Simulation summary

HSE06 run on cesium magnesium silicide (Cs₂MgSi) [Cmcm] finished: calculated minimum direct band gap = 0.685 eV
N12 run on C₁₄H₈Se₂ [Pbca] (remark: doubtful) finished: effective mass of electrons = 3.48 mₑ
MACE-MPA-0 (machine-learned potential) run on Cd-Pt-Au compound CdPtAu₆ [I4/mmm] finished: atomic volume = 18.0 A^3/atom
MACE-MPA-0 (machine-learned potential) run on Zr₃NiLiCuAl₃ [P-62c], external pressure of 3 GPa finished: atomic volume = 16.1 A^3/atom
AM05 run on Ba-Mg-La-Cu compound BaMg₂LaCu [P4/mmm] finished: DOS within ~0.2 eV of E_F = 0.995 states/eV per atom
r2SCAN run on In₄Al₂NAs₅ [P3m1], (0001) plane strained biaxially by -2% finished: length of lattice vector a = 4.005 angstrom, unit cell dimension c = 20.30 angstrom, theoretical density = 5.309 g/cc, mean NN distance = 2.391 angstrom, shortest bond length from In to its first coordination sphere = 2.377 angstrom, distance from indium to the furthest atom in its first coordination sphere = 2.637 angstrom
LDA run on SiSe2 [P-3m1] finished: E_form = -0.37 eV atom⁻¹; vs expt.: SiSe2 (phase not stated): formation enthalpy -177.6 kJ/mol, or -0.6136 eV/atom (single crystal, 298.15 K, fluorine combustion calorimetry)
PBEsol+DMFT run on Ti-Pt-Al compound TiPt₂Al₄ [R-3m] finished: largest long-lived d-shell local moment in the paramagnetic state = 0.604 μB, largest instantaneous d-electron local moment = 1.746 μB, mass enhancement factor = 1.370
r2SCAN+rVV10 run on FePTe₄ [C2/m] finished: ⟨d_NN⟩ (Te site, 3-fold coordination) = 2.621 angstrom
r2SCAN run on In₂B₃N₃P₂ [I-4m2] finished: E_form = -0.04 eV atom⁻¹
PBEsol run on Zr-Ni-Cu compound ZrNi₂Cu [I4/mmm] finished: E_form = -0.34 eV atom⁻¹
r2SCAN run on β-Y2NCl3 [C2/m], -1.2% uniaxial strain along [010] finished: effective mass of electrons = 1.41 mₑ